DFT results

Formula; Space group; System; Method; Remark; Result
Al1 K1 S2; I4̄m2, tetragonal; -; r²SCAN; -; "lowest optical phonon at the zone centre (negative if imaginary) 111.8 cm⁻¹; mean lattice thermal conductivity at 300 K 6.699 W/(m K); lattice thermal conductivity across the c axis at 300 K 8.642 W/(m K); lattice thermal conductivity along the c axis at 300 K 2.812 W/(m K); mean lattice thermal conductivity at 300 K with a single isotope of each element 6.809 W/(m K)"
1T-platinum(IV) sulfide; -; +1.5% shear strain between [1-100] and [0001]; GLLB-SC; -; calculated smallest direct gap 1.267 eV
Bi1 Ca2 Na2 Sb1; P4mm, tetragonal; -; PBEsol; -; calculated smallest direct gap 1.056 eV
Mg2PbSiSb4; I-4; +1.6% biaxial strain in the (001) plane; r²SCAN; -; calculated smallest direct gap 0.526 eV
Nb1 Pt2; I4/mmm, tetragonal; -; vdW-DF; -; "density of states within about 0.2 eV of the Fermi level 0.516 states/eV per atom; mean Fermi velocity 4.482 10⁵ m/s"
Ge5 S1 Se3 Te1; R3m, rhombohedral; +0.5% biaxial strain in the (0001) plane; HSE06; -; volume 23.7 Å³ per atom
As1 Ga1 In3 P3; Amm2, orthorhombic; +2% biaxial strain in the (001) plane; HSE06; -; "longest distance from Ga to its first shell of neighbours 2.520 Å; strain normal to the (001) plane -2.059 %"
Mo3 Nb1 Se2 Te6; P3m1, trigonal; -; r²SCAN+rVV10; without LO-TO splitting; highest zone-center phonon 310 cm⁻¹